elementary step CH₂CH* + O* → CH₂C* + OH* on Ru(101̄5) by rev-vdW-DF2 -> d(C–H) at the transition state for the bond being cleaved 1.32 Å, hydrogen-oxygen distance in the activated complex (bond being formed) 1.39 Å, modulus of the imaginary harmonic frequency of the transition structure on a rigid slab 1257 1/cm, q_Bader(ads) at the TS -1.15 e, ZPVE correction to the forward barrier height -0.06 eV
the reaction CH3CC* → CH2CC* + H* on Mo(110) by rev-vdW-DF2 -> d(C–H) at the transition state for the bond being cleaved 1.63 Å, modulus of the imaginary harmonic frequency of the transition structure on a rigid slab 980 1/cm, q_Bader(ads) at the TS -1.43 e, ZPVE correction to the forward barrier height -0.17 eV
elementary step CHCH₂CCCHCHC* + O* → CHCHCCCHCHC* + OH* on Ir(211) by rev-vdW-DF2 -> d(C–H) at the transition state for the bond being cleaved 1.30 Å, hydrogen-oxygen distance in the activated complex (bond being formed) 1.36 Å, modulus of the imaginary harmonic frequency of the transition structure on a rigid slab 1090 1/cm, q_Bader(ads) at the TS -1.34 e, ZPVE correction to the forward barrier height -0.10 eV
the reaction CH2CHCHCH* + O* → CH2CHCHC* + OH* on Rh(111) by rev-vdW-DF2 -> d(C–H) at the transition state for the bond being cleaved 1.43 Å, hydrogen-oxygen distance in the activated complex (bond being formed) 1.27 Å, modulus of the imaginary harmonic frequency of the transition structure on a rigid slab 1697 1/cm, q_Bader(ads) at the TS -0.90 e, ZPVE correction to the forward barrier height -0.15 eV